With PET-MAD, on structures that it relaxed and DFT didn't, we obtain for a L12 Pt3Sn(111) slab (remark: on (111), nearest to Pt) a ΔE‡(H2S* dissociation, MLIP//MLIP) of 0.08 eV, a transition-state energy ETS for dissociative adsorption of H2S (ML force field for both relaxation and energies) of -0.67 eV and a H2S dissociation final-state energy EFS (adjacent fragments, ML potential energies and geometries) of -0.89 eV.